With HSE, we obtain for Ba₂ZnO₃ in No. 71 (in the Sr₂ZnO₃ lattice) a calculated smallest direct gap of 1.707 eV. Calculations on Sc₂SnSiO₇ in No. 8 (in the Sc₂SnGeO₇ lattice) with GGA-PBEsol yield a calculated smallest direct gap of 3.893 eV.